First-principles data

| crystal | symmetry | case | functional | theoretical band gap [eV] |
|---|---|---|---|---|
| CdAl4P4S | R3m | - | GGA-PBEsol | 1.60 |
| MoRuIrO6 | P-3m1 | at 6 GPa | r²SCAN | 0.00 |